First-principles data

Compound	Symmetry	System	Functional	Remark	Specific surface energy [J m-2]
Mg2Sc6O	#225	(111) surface, 5.2 Å thin film	DFT-HSE06	doubtful: it includes the strain energy of another functional's geometry	1.27
CaNi2In2	#12	(010) surface, 11.9 Å thin film	DFT-PBEsol	-	1.13